First-principles data

Within transition-state theory on rev-vdW-DF2//r2SCAN+rVV10, the reaction Mo(cht)(CO)3 → Mo(cht)(CO)2* + CO (Mo(cht)(CO)3 = tricarbonyl(cycloheptatriene)molybdenum) at a full inhibitor layer of acetylacetone (enol) (bound by Hacac + NH2* → C5H7O2* + NH3; 3.4 per nm²), less one molecule per cell, on a-Si$_{3}$N$_{4}$ with 4.3 NH$_{2}$/nm² and 4.3 NH/nm² (10 Pa gas pressure, 1.16 nm² cell) (remark: not checked against measurements; from a constrained structure, not a true saddle; its edge-sharing tetrahedra may be unusually reactive; one patch of a glass that a learned potential made; the slab has a lower form; with estimated vibrations) is found to have a log10 of the forward rate constant from the adsorbed state (s⁻¹) at 250 °C of -17.9. The reaction O-[C3H9Si]* + MoCl5 → O-MoCl4* + [C3H9Si]Cl at a full inhibitor layer of (dimethylamino)trimethylsilane (bound by SiMe3(NMe2) + H* → SiC3H9* + C2H7N; 2.5 per nm²), less one molecule per cell, on amorphous HfO$_{2}$ with 6.7 OH/nm² (10 Pa gas pressure, 1.19 nm² cell) was studied in transition-state theory on HSE06-D3(BJ)//r2SCAN+rVV10 (remark: not checked against measurements; one patch of a glass that a learned potential made; other bonds change too; with estimated vibrations), where its log10 of the forward rate constant from the adsorbed state (s⁻¹) at 400 °C equals -5.9. Within transition-state theory on rev-vdW-DF2//r2SCAN+rVV10, the reaction O-H* + MoCl5 → O-MoCl4* + HCl at a full inhibitor layer of butyltrihydroxysilane (bound by Si(nBu)(OH)3 + H* → SiC4H11O2* + H2O; 2.8 per nm²) on amorphous SiO2 with 4.1 OH per nm² (1.45 nm² cell, gas at 10 Pa) (remark: not checked against measurements; one patch of a glass that a learned potential made; the slab has a lower form; with estimated vibrations) is found to have a log10 of the forward rate constant from the adsorbed state (s⁻¹) at 400 °C of 0.0.